Calculated properties

[vdW-DF3-opt2] CsBiGeS4 [P2_1/c, no. 14]: lattice constant a = 6.554 Å, cell parameter along the b axis = 6.819 Å, c = 18.949 Å, interaxial angle β = 111.91 °